Simulation summary

| compound | symmetry | method | remark | net spin moment [Bohr magnetons per atom] |
|---|---|---|---|---|
| tetragonal BaCoO2 | P4/nmm, No. 129 | DFT (r2SCAN) | not the ground state | 0.75 |
| trigonal MnTiSb2 | P-3m1, No. 164 | HSE12 | - | 1.22 |